Computed values

Ni migration by the vacancy mechanism in TiN (Fm-3m) (on N's site, paired with a vacancy of N, rich limits set by the pure elements or spontaneous vacancies, ignoring other compounds) was studied in r2SCAN meta-GGA (remark: this method missed its lab check; diffusion in real samples may be far faster), where its diffusion activation energy at the equilibrium vacancy concentration under Ti-rich conditions equals 2.79 eV and its diffusion activation energy at the equilibrium vacancy concentration under N-rich conditions equals 5.00 eV.